NaHg$_{3}$ (space group Pm$\bar{3}$m, #221), with the lattice vectors of NaPb$_{3}$
functional: DFT-PBEsol
remark: doubtful
average Fermi velocity: 8.291 10⁵ m/s

La$_{3}$Sc (space group Imm2, #44), uniaxial [010] strain of +1.2%
functional: BLYP
average Fermi velocity: 1.866 10⁵ m/s
energy relative to the unstrained structure: 0.588 meV per atom
uniaxial stress (tension positive): 0.476 GPa

WSi$_{2}$ (space group Fm$\bar{3}$m, #225)
functional: LAK
remark: doubtful
average Fermi velocity: 5.446 10⁵ m/s

B2 IrAl (space group Pm-3m), at 4 GPa
functional: vdW-DF-C09
average Fermi velocity: 4.576 10⁵ m/s

LiRuCd2 (space group Fm-3m)
functional: DFT (LDA)
average Fermi velocity: 4.861 10⁵ m/s

Pb2CGe (space group R3m)
functional: PBE+D3
remark: doubtful
average Fermi velocity: 8.209 10⁵ m/s

InGaNAs (space group P3m1, #156)
functional: DFT-r2SCAN
remark: doubtful
average Fermi velocity: 3.409 10⁵ m/s

TiNb$_{3}$ (space group P2/m, #10), with the lattice vectors of HfNb$_{3}$
functional: DFT-PBEsol
remark: doubtful
average Fermi velocity: 2.987 10⁵ m/s